* Cd5HgSe8Zn2 (P3m1, #156), -2% uniaxial strain parallel to [0001]: SevenNet-l3i5+D3(BJ) (machine-learned potential) atomic volume 27.2 Å³/atom
* Ge3Ni5 (C2/c, #15), pressurized to 5 GPa: PW91 atomic volume 12.3 Å³/atom